Simulation summary

Within DFT (r2SCAN), EuHgSn (P63mc) is found to have a highest phonon frequency ω_max of 143 1/cm, an average phonon frequency ⟨ω⟩ of 84 1/cm, a first-moment Debye temperature of 162 K, a maximum phonon gap width Δω_max of 12 1/cm, a zero-point energy of 15.7 meV per atom and a heat capacity per unit mass at constant volume and 298 K of 0.156 kJ/(kg K).
Within r²SCAN + spin-orbit coupling, electrons in Tl2SiS3 (P-1) is found to have a (S²σ/τ)_max at T = 300 K of 15 ×10¹⁰ W/(m K² s), a (S²σ/τ)_max at T = 600 K of 30 ×10¹⁰ W/(m K² s) and a (S²σ/τ)_max at T = 900 K of 39 ×10¹⁰ W/(m K² s).